DFT results

* monoclinic NbVW2 (P2/m), P2/m configuration, 75% heteroatomic pairs: SevenNet-l3i5 (machine-learned potential) ΔE relative to the P2/m ordered structure (50% unlike pairs) -6.638 meV/atom